r2SCAN meta-GGA run on AlN (space group P6_3mc), ordered alloy with Y substituting for 1 of 6 Al atoms, wurtzite, charge-neutral Al5YN6 supercell, space group P31m, (10-10)[-12-10] shear, other stress components relaxed finished: strain normal to the plane (at 21% shear strain) = 2.8 %, strain normal to the plane (at 24.5% shear strain) = 3.5 %, strain normal to the plane (at 28% shear strain) = 4.0 %, strain normal to the plane (at 31.5% shear strain) = 4.4 %